DFT results

* 3C-SiC (space group F-43m) doped with 3.0×10²¹ cm⁻³ P occupying 6.25% of the Si sites, periodic array of neutral dopants, at the undoped r2SCAN lattice, no spin-orbit coupling: r²SCAN (remark: not checked against measurements) ratio of free-electron concentration to dopant concentration 1
* heavily chlorine-doped β-Ga2O3 (C2/m) with dopants occupying 2.78% of the oxygen sites (1.6×10²¹ atoms/cm³), periodic array of neutral dopants, site beside 3 Ga (1 of them tetrahedral), at the undoped r2SCAN lattice, site symmetry m, no spin-orbit coupling: r²SCAN (remark: not checked against measurements) ratio of free-electron concentration to dopant concentration 1
* InAs (F-43m) at a substitutional Sn doping level of 5.6×10²⁰ cm⁻³ (In-site dopant fraction x = 3.12%), periodic array of neutral dopants, at the undoped r2SCAN+rVV10 lattice, no spin-orbit coupling: TASK on r2SCAN geometries (remark: not checked against measurements) ratio of free-electron concentration to dopant concentration 1
* Hf-doped ZnO (P63mc, 2.78% of Zn sites substituted, 1.2×10²¹ cm⁻³), periodic array of neutral dopants, at the undoped r2SCAN lattice, no spin-orbit coupling: TASK on r2SCAN geometries (remark: not checked against measurements) ratio of free-electron concentration to dopant concentration 2
* O-doped GaN (P63mc, 6.25% of N sites substituted, 2.7×10²¹ cm⁻³), periodic array of neutral dopants, at the undoped r2SCAN lattice, no spin-orbit coupling: TASK on r2SCAN geometries (remark: not checked against measurements) ratio of free-electron concentration to dopant concentration 1
* InAs (F-43m) at a substitutional Se doping level of 5.6×10²⁰ cm⁻³ (As-site dopant fraction x = 3.12%), periodic array of neutral dopants, at the undoped r2SCAN+rVV10 lattice, no spin-orbit coupling: HSE06 on r2SCAN geometries (remark: not checked against measurements) ratio of free-electron concentration to dopant concentration 1, calculated forbidden energy gap of the dopant-free host 0.381 eV
* β-phase Ga2O3 (C2/m) doped on Ga sites to Sn/(Sn + Ga) = 2.5 at.% (9.5×10²⁰ Sn atoms/cm³), periodic array of neutral dopants, site beside 6 O, at the undoped r2SCAN lattice, no spin-orbit coupling: r²SCAN (remark: not checked against measurements) ratio of free-electron concentration to dopant concentration 1
* R3m InGaZnO4 with 11.1% of the In atoms replaced by Hf (1.4×10²¹ cm⁻³), crystal with Ga and Zn in separate layers, periodic array of neutral dopants, at the undoped r2SCAN lattice, site symmetry m, no spin-orbit coupling: HSE06 on r2SCAN geometries (remark: not checked against measurements; another form is close in energy, and other methods may prefer it) ratio of free-electron concentration to dopant concentration 1